## amorphous InGaZnO4 with 6.9 OH per nm², C atom (in C10H14InO4; bonded to O and 2 C; one of 4 alike) of the adsorbed product of the step O-H* + In(acac)3 → O-In(acac)2* + Hacac, coverage 0.86 per nm²
r2SCAN+rVV10 results
remark: one small patch, and a learned potential made the glass; the surface is metastable, as it has a lower form; the product may have lower forms
bond length C-O: 1.27 Å
shortest bond length C-C: 1.40 Å
longest bond length C-C: 1.50 Å
height above the adsorbate-free surface's top heavy atom: 2.7 Å

## tBuOH adsorbed on α-cristobalite SiO2(101) with 2.4 OSiMe3 and 2.4 OH per nm², coverage 0.61 per nm², intact
HSE06-D3//r2SCAN+rVV10 results
remark: not checked against measurements; distant slab atoms move, so it may depend on the cell's size; one of several forms of this termination
adsorption energy (negative if bound): -0.61 eV